Formula & Space group & Case & Theory & Remark & Highest zone-center phonon [cm-1] \\
\hline
Cu2Te2S & C2/m & on the lattice of Ag2Te2S & r2SCAN & doubtful: a control may not isolate what it is meant to, or may not be quite as described; without LO-TO splitting & 234 \\
ordered AgScS1.5Se0.5 & No. 5 & - & PBEsol & without LO-TO splitting & 352 \\
Hf2ZrPtS8 & No. 12 & - & MACE-MPA-0 (machine-learned potential) & without LO-TO splitting & 317 \\
Rb2SiP2 & No. 72 & lattice fixed to that of K2SiP2 & r2SCAN & without LO-TO splitting & 501 \\